Calculated properties

With WC, we obtain for Sr₂ScNbO₆ (space group Pmm2) (remark: doubtful) a directionally averaged hole effective mass (harmonic mean) of 1.463 m₀.